DFT results

| Compound | Case | Functional | Remark | Distance of closest approach at 1 eV [Å] | Distance of closest approach at 3 eV [Å] | Distance of closest approach at 10 eV [Å] | Distance of closest approach at 30 eV [Å] | Distance of closest approach at 100 eV [Å] |
|---|---|---|---|---|---|---|---|---|
| isolated system of one neutral carbon atom and one neutral lead atom | lowest state identified, atoms colliding head-on, vs. initial relative kinetic energy | scalar-relativistic Hartree-Fock | not checked against measurements; lacks spin-orbit coupling, which matters here | 1.731 | 1.626 | 1.421 | 1.173 | 0.902 |